r²SCAN gives SiGe5N8 (Pm) (+0.75% biaxial strain in the (010) plane) a maximum first-shell Si–neighbour separation r_max of 1.782 Å and a (010) out-of-plane strain of -0.333 %.
Measurements on YAlO3 (perovskite, Pnma) find a formation enthalpy of -1813.4 kJ/mol (298 K). GGA-PBE predicts that YAH (yttrium orthoaluminate) has a heat of formation of -3.26 eV/atom.
GGA-PBE gives niobium nitride (NbN) (I41md) ((001) biaxial strain, ε = -0.75%) a (001) out-of-plane strain of 0.348 %.
SevenNet-0 (machine-learned potential) predicts that InGaAsSb (R3m) (+3% uniaxial deformation along [0001]) has a ΔE vs. the undeformed cell of 4.567 meV per atom and an axial stress under uniaxial loading (tensile positive) of 1.651 GPa.
PET-OMat-S (machine-learned potential) predicts that PbNa2NP (P4/mmm) (remark: without LO-TO splitting) has a highest-frequency Γ mode without LO–TO splitting of 431 cm^-1.
GGA-PBEsol predicts that InSc2Y3N6 (Cm) (-2.25% equibiaxial strain in (010), other strain components zero) has a directionally averaged hole effective mass (harmonic mean) of 0.558 m₀, a ΔE vs. the undeformed cell of 19.53 meV per atom and a mean in-plane normal stress in the tension-positive convention of -11.04 GPa.
GGA-PBE predicts that Nb2TaCaO6 (Amm2) has a heat of formation of -2.28 eV/atom.
GGA-PBE gives Sc2Tl (P63/mmc) an atomic volume of 23.4 Å^3/atom.